Calculated properties

Within r2SCAN+D3(BJ), Re3S2SeTe3 (Cm, #8) (at 6 GPa) (remark: without LO-TO splitting) is found to have a highest phonon wavenumber at q = 0 (without LO–TO splitting) of 412 1/cm.